DFT results

[HSE06] an N vacancy near the interface of SiO2 on GaN(1-100), 6.2 Å into the GaN from interface 1, total charge +1, reaction: the N vacancy + H2 → 2 H on its cations (remark: one path at one site in one model; the start is hardly a minimum; not checked against measurements): forward barrier height = 0.02 eV, reaction energy (negative = exothermic) = -1.91 eV
[HISS] regular Si-O bond in the near-interface region of SiO2 on the (001) surface of Si0.75Ge0.25 strained to Si, 0.6 Å into the Si0.75Ge0.25 from interface 1, total charge 0, reaction: Si-O + NH3 → Si-NH2 + H-O (remark: one path at one site in one model; the bonds that change differ from those named; not checked against measurements): forward barrier height = 1.84 eV, activation energy of the reverse reaction = 0.31 eV, reaction energy (negative = exothermic) = 1.53 eV
[r²SCAN] interfacial O vacancy in the SiO2/Si(001) model 3, 2.0 Å into the amorphous SiO2 from interface 1, total charge +1, reaction: among the atoms of Si-H-Si, a step that breaks Si-H and forms Si-Si and O-H (remark: one path at one site in one model; a more direct path may be much lower; not checked against measurements): forward barrier height = 2.71 eV
[HSE06] Si dangling bond back-bonded to three C atoms near the SiO2/4H-SiC(11-20) interface, 0.8 Å into the 4H-SiC from interface 1, total charge 0, reaction: Si-H + H′2 → Si-H′ + HH′ (remark: one path at one site in one model; an end point may not be fully relaxed; this method missed its lab check): forward barrier height = 2.60 eV
[r²SCAN] ordinary Si-Si bond in the interfacial region of SiO2 on relaxed Si0.25Ge0.75(001), 0.7 Å into the Si0.25Ge0.75 from interface 2, total charge 0, reaction: Si-Si + H2O → Si-OH + H-Si (remark: one path at one site in one model; the bonds that change differ from those named; the reactants have a lower arrangement; not checked against measurements): forward barrier height = 1.73 eV, reaction energy (negative = exothermic) = 0.19 eV
[HSE06] Si₂Ge-back-bonded Ge dangling bond near the interface of SiO2 with strain-free Si0.5Ge0.5(001), 0.9 Å into the Si0.5Ge0.5 from interface 1, total charge 0, reaction: Ge• + H2S → Ge-SH + H (remark: one path at one site in one model; the released atom ends up bonded, not free; not checked against measurements): forward barrier height = 0.66 eV, activation energy of the reverse reaction = 0.34 eV, reaction energy (negative = exothermic) = 0.33 eV
[HSE06] an N vacancy near the interface of SiO2 on the polar faces of Al0.25Ga0.75N, 5.9 Å into the Al0.25Ga0.75N from interface 2, the N face, (000-1), of Al0.25Ga0.75N against SiO2, total charge +1, reaction: the N vacancy + H2 → 2 H on its cations (remark: one path at one site in one model; the H2 is bound to the site; the start is hardly a minimum; not checked against measurements): forward barrier height = 0.02 eV, reaction energy (negative = exothermic) = -2.15 eV
[HISS] Si_2O≡Si dangling bond near the Si(001)/HfSiO4 interface, 0.6 Å into the Si from interface 2, the lower (001) face of Si against HfSiO4, total charge -1, reaction: Si-H + H in a bond of the channel → bare Si + H2 (remark: one path at one site in one model; the bonds that change differ from those named; the same calculation in HSE06 missed its lab check): forward barrier height = 1.50 eV, activation energy of the reverse reaction = 0.60 eV, reaction energy (negative = exothermic) = 0.90 eV
[HISS] an As dangling bond (backed by one Al, one Ga and one In) near the interface of Al2O3 on As-terminated In0.5Ga0.5As(001), 1.0 Å into the In0.5Ga0.5As from interface 2, the lower As-terminated (001) face of In0.5Ga0.5As against Al2O3, total charge 0, reaction: As-H + HCl → As-Cl + H2 (remark: one path at one site in one model; an end point may not be fully relaxed; the climb out of an intermediate well exceeds this barrier; more than one step, with one saddle converged; not checked against measurements): forward barrier height = 0.11 eV
[r²SCAN] O vacancy close to the Ge(001)/GeO2 interface, 0.6 Å into the amorphous GeO2 from interface 1, total charge 0, reaction: among the atoms of Ge-Ge + NH3, a step that breaks N-H and forms Ge-H (remark: one path at one site in one model; a more direct path may be much lower; an end point may not be fully relaxed; the path dips below its start; not checked against measurements): forward barrier height = 0.37 eV
[LC-ωPBE] near-interface oxygen vacancy in a-La2O3/a-SiO2, 1.2 Å into the amorphous SiO2 from interface 1, total charge 0, reaction: Si-Si + a free H atom → Si• + H-Si, or a bridge of H (remark: one path at one site in one model; not checked against measurements): forward barrier height = 0.08 eV, activation energy of the reverse reaction = 1.28 eV, reaction energy (negative = exothermic) = -1.20 eV